Computed values

Crystal; Space group; Case; Method; Result; experiment
monoclinic Ni4B3; -; -; DFT-PBE; "shear modulus G 91 GPa; modulus of elasticity 240 GPa"; -
Cu2MnI4; No. 121; -; r²SCAN+U+rVV10; "crystallographic density D_x 5.23 g/cm^3; formation energy with respect to competing phases 44 meV per atom"; -
double perovskite Ca2CoTeO6; -; -; r²SCAN+rVV10; "transport spin polarization for the optimal current direction 0.0 %; maximum altermagnetic spin splitting 0.00 eV; average altermagnetic spin splitting 0.000 eV; energy of the lowest non-altermagnetic order relative to the lowest altermagnetic order -6.5 meV per magnetic atom"; -
Li3AuO4; No. 65; -; DFT (r2SCAN); "crystallographic density D_x 6.34 g/cm^3; formation energy with respect to competing phases 134 meV per atom; cohesive energy of the solid 3.62 eV atom⁻¹"; -
PbHgAu4S4; No. 5; -; hybrid DFT (HSE06); calculated direct gap E_g^dir 1.76 eV; -
ordered Zr0.5Ti0.5Ni3; No. 166; -; DFT (r2SCAN); "crystallographic density D_x 8.42 g/cm^3; cohesive energy of the solid 5.21 eV atom⁻¹; DOS at E_F 0.211 per eV per atom"; -
MnPdGe; No. 189; -; DFT (r2SCAN); calculated energy band gap 0.00 eV; -
Ti2MnRh; No. 225; -; DFT (r2SCAN); ΔE_f -0.53 eV atom⁻¹; -
Gd3Au3Bi4; I-43d; -; r²SCAN+rVV10; "crystallographic density D_x 12.24 g/cm^3; formation energy with respect to competing phases -41 meV per atom; cohesive energy of the solid 4.22 eV atom⁻¹"; -
Ca2CrReO6; No. 225; -; DFT (r2SCAN); "crystallographic density D_x 6.03 g/cm^3; formation energy with respect to competing phases 69 meV per atom; cohesive energy of the solid 5.75 eV atom⁻¹; DOS at E_F 0.23 per eV per atom"; -
MgTi2I6; No. 166; -; r²SCAN+rVV10; volume per atom 33.5 Å^3/atom; -
Ruddlesden-Popper K3Co2F7; -; -; DFT (r2SCAN); "maximum local magnetic moment 2.56 Bohr magnetons; saturation magnetic polarisation J_s 0.00 T; energetic preference for ferromagnetism over the lowest-lying alternative ordering -88 meV per magnetic atom"; -
As2Se3; No. 12; -; hybrid DFT (HSE06); calculated direct gap E_g^dir 1.14 eV; As2Se3 (phase not stated): smallest direct gap = 2.2 eV (single crystal, optical absorption and photoconduction)
Fe2SiO4F; No. 2; -; r²SCAN+U; magnetization M 0.00 μB per atom; -
TiRhGa; No. 194; -; DFT (r2SCAN); "maximum local magnetic moment 0.08 Bohr magnetons; saturation magnetic polarisation J_s 0.03 T; magnitude of the spin polarisation of the Fermi-level density of states 9 %; energetic preference for ferromagnetism over the lowest-lying alternative ordering 1 meV per magnetic atom"; -
beta-LiGaO2; -; -; hybrid DFT (HSE06); calculated direct gap E_g^dir 5.09 eV; band gap = 5.6 eV (orthorhombic)
EuMgSi; No. 189; -; DFT (r2SCAN); "crystallographic density D_x 4.78 g/cm^3; formation energy with respect to competing phases 12 meV per atom; cohesive energy of the solid 3.36 eV atom⁻¹; DOS at E_F 0.15 per eV per atom"; -
VTcF6; No. 148; -; hybrid DFT (HSE06); magnetization M 0.00 μB per atom; -
Li2WS4; I-42m; -; DFT (r2SCAN); ΔE_f -0.96 eV atom⁻¹; -
LaPdSn; No. 62; -; DFT (r2SCAN); volume per atom 24.6 Å^3/atom; -
Ra(N3)2; C2/c; compare: mixture; DFT-PBE; "V_atom (PBE) 19.93 Å^3/atom; GGA-PBE formation energy E_form -0.106 eV atom⁻¹"; -
ordered CsBa0.5Sr0.5I3; No. 11; -; r²SCAN+rVV10; magnetization M 0.00 μB per atom; -
Li8SnO6; No. 148; -; DFT (r2SCAN); ΔE_f -2.03 eV atom⁻¹; -
Hg2O; No. 13; -; r²SCAN+rVV10; incompressibility 47 GPa; -
CaBe2As2; No. 164; -; DFT (r2SCAN); ΔE_f -0.76 eV atom⁻¹; -
Lu2MnSe4; No. 227; -; DFT-PBE; magnetization M 0.00 μB per atom; -
Y2PtSi3; P6/mmm; -; DFT (r2SCAN); magnetization M 0.00 μB per atom; -
HfSnO4; No. 88; -; r²SCANh; ΔE_f -2.76 eV atom⁻¹; -
ScAsO4·2H2O; P21/c; -; r²SCAN+rVV10; ΔE_f -1.80 eV atom⁻¹; -
CaFe2O4; Cmc21; -; hybrid DFT (HSE06); magnetization M 0.00 μB per atom; -
CsCr2F6; No. 19; -; r²SCAN+U; calculated energy band gap 1.82 eV; -
Eu2SiSe4; No. 11; -; r²SCAN+rVV10; "crystallographic density D_x 5.82 g/cm^3; formation energy with respect to competing phases -4 meV per atom; cohesive energy of the solid 4.48 eV atom⁻¹"; -